First-principles data

formula  system  functional  remark  result
wz-AlN:B,Lu with 16.7% B and 16.7% Lu as percentages of all cation sites  stress-free, one quasi-random Al32B8Lu8N48 cell, single domain  r²SCAN  the same calculation in r2SCAN+rVV10 missed its lab check  piezoelectric modulus d<sub>33</sub> 9.2 pm/V; piezoelectric modulus d<sub>31</sub> -3.8 pm/V; piezoelectric modulus d<sub>15</sub> -2.0 pm/V; d<sub>33</sub>,f of a substrate-clamped film along the c axis 5.97 pm/V
polar orthorhombic (Pca21) HfO2 with Te on 6.25% of the cation sites  stress-free, one quasi-random Hf30Te2O64 cell, single domain, axis 1 the long one and 3 along the polarization as counted from fluorite  PBEsol  not checked against measurements  piezoelectric modulus d<sub>33</sub> -1.2 pm/V; piezoelectric modulus d<sub>31</sub> -3.3 pm/V; piezoelectric modulus d<sub>32</sub> -1.7 pm/V; piezoelectric modulus d<sub>15</sub> -3.0 pm/V; piezoelectric modulus d<sub>24</sub> 6.8 pm/V; d<sub>33</sub>,f of a substrate-clamped film along the c axis -2.84 pm/V
Zn-substituted wurtzite Al<sub>0.67</sub>Sc<sub>0.33</sub>N, 18.8% on cation sites, with 6.25% of N sites vacant to compensate  stress-free, one quasi-random Al23Sc16Zn9N45 cell, single domain  r²SCAN  the same calculation in r2SCAN+rVV10 missed its lab check  piezoelectric modulus d<sub>33</sub> 27.3 pm/V; piezoelectric modulus d<sub>31</sub> -9.3 pm/V; piezoelectric modulus d<sub>15</sub> -1.9 pm/V; d<sub>33</sub>,f of a substrate-clamped film along the c axis 14.48 pm/V
polar orthorhombic HfO<sub>2</sub> (space group 29) with cation-site Gd at 12.5% and compensating O vacancies on 3.12% of the O sublattice  stress-free, one quasi-random Hf28Gd4O62 cell, single domain, axis 1 the long one and 3 along the polarization as counted from fluorite  r²SCAN  not checked against measurements  piezoelectric modulus d<sub>33</sub> -1.0 pm/V; piezoelectric modulus d<sub>31</sub> -0.4 pm/V; piezoelectric modulus d<sub>32</sub> -2.4 pm/V; piezoelectric modulus d<sub>15</sub> 1.3 pm/V; piezoelectric modulus d<sub>24</sub> 8.0 pm/V; d<sub>33</sub>,f of a substrate-clamped film along the c axis -1.91 pm/V